Calculated properties

Calculations on gaseous CHF2CF2CH2F (name: 1,1,2,2,3-pentafluoropropane) with G0W0@ωB97X-D3(BJ)//ωB97X-D3(BJ) (remark: not checked against measurements) yield a BE of occupied level 11 (levels counted from the highest, degeneracies grouped) of 20.1 eV, a BE of occupied level 12 (levels counted from the highest, degeneracies grouped) of 20.4 eV, a BE of occupied level 13 (levels counted from the highest, degeneracies grouped) of 22.2 eV, a BE of occupied level 14 (levels counted from the highest, degeneracies grouped) of 24.5 eV, a BE of occupied level 15 (levels counted from the highest, degeneracies grouped) of 26.5 eV and a BE of occupied level 16 (levels counted from the highest, degeneracies grouped) of 38.4 eV.